First-principles data

crystal, space group, case, method, mean distance to the nearest neighbour [Å], distance between the film's outermost nuclei [Å], shortest distance between two atoms [Å]
TaO, Pm-3m, "(110) surface, 15.8 Å film", DFT-r2SCAN, 2.047, 14.50, 1.937